DFT (LDA) gives Ga3NPAs (P3m1, trigonal) (remark: doubtful: it includes the strain energy of another functional's geometry) an enthalpy of formation of -0.20 eV per atom.